r²SCAN+SOC run on IrRu₄Nb₃ (I4/mmm) finished: formation energy = -0.20 eV per atom
DFT-PBEsol run on Fe5Pb (P-3m1) finished: formation energy = 0.26 eV per atom
DFT-r2SCAN run on Na₂TeBr₄I₂ (C2/m) finished: formation energy = -1.04 eV per atom
r²SCAN+SOC run on Zr4CN3 (Amm2) finished: formation energy = -1.25 eV per atom
DFT-r2SCAN run on Pb2ZrTiO6 (Pm) finished: formation energy = -2.57 eV per atom
PET-OMat-S (machine-learned potential) run on HfZnN₂ (R3̄m) finished: formation energy = -0.98 eV per atom
MACE-MPA-0 (machine-learned potential) run on Ca₃MgO₄ (Pmmm) finished: formation energy = -2.96 eV per atom
DFT-r2SCAN run on Fr₄SeS₅ (Cm) finished: formation energy = -0.95 eV per atom